Computed values

Formula, Symmetry, Case, Functional, Remark, Result
HfSnSe4, P2/m, "2D sheet, 3L", r2SCAN+D3(BJ), -, mean nearest-neighbour (NN) spacing 2.676 Å; thickness between the outermost atoms 15.64 Å; average interlayer spacing 6.253 Å
fluorite-type PtSn2, -, -, LDA, -, enthalpy of formation -0.50 eV/atom
ScGaO3, R3c, "neutral Sc vacancy, 40-atom cell, from the pure elements", LDA, doubtful: it includes the strain energy of another functional's geometry, ΔEf 14.16 eV
BiSb5Se3Te6, Cm, "2D sheet, 1 monolayer", PBEsol+D3, -, E_vac − E_VBM 5.00 eV
ordered In0.5Al0.5Sb0.5As0.5, P3m1, -, PBEsol, doubtful: it includes the strain energy of another functional's geometry, enthalpy of formation -0.16 eV/atom
rock-salt lead(II) selenide, Fm-3m, "(110) facet, 4.4 Å thick film", LDA, -, surface energy γ 0.35 J/m²
GaAl2N3, Cmc21, "neutral V_N center (next to 4 Al), pure-element reservoirs, 24-atom supercell", LDA, doubtful: it includes the strain energy of another functional's geometry, ΔEf 6.26 eV
ordered W0.75Mo0.25O3, P4, "Ta_W center (site 2 of 3), 1-in-6 replacement", PBEsol, doubtful, relative change in volume per atom 3.860 %